Calculated properties

Within DD-PBE0, Nb substituting for Si in β-Y2Si2O7 (space group C2/m) (1 in 6) is found to have a theoretical maximum bandgap in the neighbourhood of the Fermi energy of 4.076 eV, a theoretical gap between the highest occupied and lowest unoccupied levels of 3.640 eV, a net spin magnetisation per cell of 1 μB and a maximum local spin moment of 0.486 μB.

LaZrPd2Sb2 (space group P-3m1) was studied in PET-OMat-S (machine-learned potential), where its C44 equals 39.69 GPa, its ν_VRH equals 0.324, its polycrystalline longitudinal sound velocity equals 4.094 km s⁻¹, its aggregate shear-wave velocity VS equals 2.089 km s⁻¹ and its θD^el equals 246.4 K.

A neutral Cl-on-N antisite in trigonal Li6NCl3 (space group P-3m1, no. 164) (40-atom cell, from the pure elements) was studied in DFT-HSE06 (remark: doubtful: it includes the strain energy of another functional's geometry), where its defect formation energy equals 2.38 eV.

Within r2SCAN+rVV10, a neutral Ca interstitial in Ca2VMnO7 (space group Cm) (33-atom cell, from the pure elements) (remark: doubtful: it includes the strain energy of another functional's geometry) is found to have a defect formation energy of -4.08 eV.

hexagonal CaPt2 (space group P63/mmc, no. 194) was studied in DFT-PBEsol, where its mean atomic volume equals 18.4 Å3/atom.

tetragonal Ti5Se4 (space group I4/m, no. 87) was studied in DFT-r2SCAN, where its mean atomic volume equals 18.2 Å3/atom.

An atomically thin sheet of monoclinic ordered Hf0.25Zr0.75S2 (space group P2/m, no. 10) (1 layer) was studied in HSE03, where its theoretical minimum direct band gap equals 1.855 eV and its directional harmonic mean hole mass ⟨1/mh*⟩⁻¹ equals 0.270 m0.

Within DFT-PBEsol, the rhombohedral AgCu3Al3 (11-20) surface (space group R3m, no. 160) (5.5 Å film) (remark: doubtful: the cells may differ in a second way, such as a distortion that only some of them made, so their differences needn't come from the stated change) is found to have an electron work function of 4.26 eV.